When CoGaO3 [R-3, No. 148] is calculated with HSE06 hybrid DFT, the calculated E_g (direct) is 4.23 eV and the calculated energy gap including spin-orbit interaction is 4.12 eV. When Ag6MgMo10O33 [P1] is calculated with HSE06 hybrid DFT, the calculated E_g (direct) is 1.51 eV. When Sm2Mo4O15 [P-1, No. 2] is calculated with HSE06 hybrid DFT (remark: 4f levels left out), the calculated E_g (direct) is 3.88 eV. When C7H12INO [P-1, No. 2] is calculated with HSE06 hybrid DFT, the calculated E_g (direct) is 4.57 eV, the calculated energy gap including spin-orbit interaction is 4.38 eV and the calculated SOC-corrected minimum direct gap is 4.38 eV. We ran HSE06 hybrid DFT on NaPF6·H2O [Pnna, No. 52] and found that its calculated E_g (direct) is 8.68 eV and its calculated energy gap including spin-orbit interaction is 8.68 eV. We ran r2SCAN+rVV10 on Rb6SnBr8 [R-3, No. 148] and found that its calculated E_g (direct) is 3.83 eV and its calculated energy gap including spin-orbit interaction is 3.63 eV. We ran HSE06 hybrid DFT on calcium metasilicate [C2/c, No. 15] and found that its calculated E_g (direct) is 6.59 eV and its calculated energy gap including spin-orbit interaction is 6.59 eV. When C2H9B3Cl2N4 [P-1] is calculated with HSE06 hybrid DFT, the calculated E_g (direct) is 5.50 eV and the calculated energy gap including spin-orbit interaction is 5.42 eV. We ran HSE06 hybrid DFT on BaEuAg2Se2F2 [P4mm, No. 99] and found that its calculated E_g (direct) is 1.46 eV. When CsCmTe2 [R-3m, No. 166] is calculated with HSE06 hybrid DFT, the calculated E_g (direct) is 2.08 eV and the calculated energy gap including spin-orbit interaction is 1.71 eV. When CaTiN2 [Pna2_1, No. 33] is calculated with HSE06 hybrid DFT, the calculated E_g (direct) is 3.16 eV and the calculated energy gap including spin-orbit interaction is 3.10 eV. When La2FeCrO6 [P21/c] is calculated with HSE06 hybrid DFT, the calculated E_g (direct) is 3.19 eV.